Computed values

Task: estimate the DFT (PBEsol) result for L12 TiCo3 (Pm-3m, #221).
Answer: density of states within about 0.2 eV of the Fermi level 1.356 states/eV per atom, mean Fermi velocity 2.301 10⁵ m/s, spin polarisation near the Fermi level -39.88 % and largest spin moment on one atom 0.910 μB

Task: estimate the DFT-LDA result for SnV2S5Te (P3m1, #156) (using the SnMo2S5Te cell parameters).
Answer: density of states within about 0.2 eV of the Fermi level 0.542 states/eV per atom, spin polarisation near the Fermi level -37.70 % and largest spin moment on one atom 0.553 μB

Q: What does r2SCAN+SOC give for Sr2Pt3LiSb4 (P-4m2)?
A: The density of states within about 0.2 eV of the Fermi level is 0.364 states/eV per atom.

Q: What does r2SCAN+rVV10 give for Ag5Pd3 (P2/m, #10) (using the Ag5Cu3 cell parameters)?
A: The density of states within about 0.2 eV of the Fermi level is 0.324 states/eV per atom.